interstitial C at the Σ5 (210)[001] symmetric tilt grain boundary in CsCl-type NiAl, 5.45 solute atoms per nm² / r2SCAN (remark: the solute changed the boundary's structure) / min. C-Ni interatomic distance, d_min 2.00 Å / min. C-Al interatomic distance, d_min 2.22 Å / net Bader charge of the C solute atom -1.60 e / normal expansion relative to the clean grain boundary 0.11 Å